formula	space group	theory	formation energy [eV per atom]
SrCaAg$_2$Zn$_2$	P-3m1	r2SCAN meta-GGA	-0.27
La$_8$RhAl$_2$	Immm	r2SCAN meta-GGA	-0.31
C$_{17}$H$_{18}$OS$_2$	Iba2	r2SCAN+rVV10	-0.07
Mn$_3$CoAs$_2$	P-4m2	r2SCAN meta-GGA	-0.35
MnRh$_4$Ir	Cmmm	r2SCAN meta-GGA	-0.16
Ca$_3$Mn$_2$Cu$_2$As$_4$	P-3m1	r2SCAN meta-GGA	-0.93
Ni$_4$Rh$_3$Cu	I4/mmm	r2SCAN meta-GGA	0.04
Zr$_3$Rh$_5$Si$_2$	P4/mbm	r2SCAN meta-GGA	-0.96